{"formula": "silicon (100) surface in the 2×1 reconstruction with one fluorine atom bonded to each dimer atom", "case": "surface F atom (bonded to Al of the adsorbate; 1.0 Å below the adsorbate-free surface's top heavy atom) beside reacted AlMe3 (split into C2H6AlF (with F from the slab, on F) and CH3 (on Si)), 0.85 nm⁻² coverage", "xc": "r²SCAN+rVV10", "remark": "other products may be lower", "bond length between surface F and adsorbate Al [Å]": 1.72}
{"formula": "RuAl(110) (clean surface)", "case": "F atom (bonded to Al and Ru of the surface) of reacted XeF2 (split into Xe (on Ru), F (on Al) and F (on Al and Ru)), 1.00 nm⁻² coverage", "xc": "r²SCAN+rVV10", "remark": "other products may be lower", "length of the F-Al bond to the substrate [Å]": 1.76, "length of the F-Ru bond to the substrate [Å]": 2.41, "vertical distance above the highest heavy atom of the adsorbate-free surface [Å]": 1.5}
{"formula": "bare α-Al2O3(0001)", "case": "F atom (bonded to Al of the surface) of reacted HF (split into F (on Al) and H (on O)), coverage 0.73 per nm²", "xc": "r²SCAN+rVV10", "remark": "other products may be lower", "length of the F-Al bond to the substrate [Å]": 1.66, "vertical distance above the highest heavy atom of the adsorbate-free surface [Å]": 2.2}